DFT results

Q: What does DFT (r2SCAN) give for Ti₅N₂ in No. 15?
A: The Re(ε) at 633 nm is 3.7 and the dielectric loss factor ε″ at 633 nm wavelength is 18.

Q: What does r²SCAN+rVV10 give for VSbSe₃ in No. 62?
A: The mh* (∥ c) is 0.80 m₀, the hole effective mass along b is 0.86 m₀ and the hole eff. mass (a direction) is 2.1 m₀.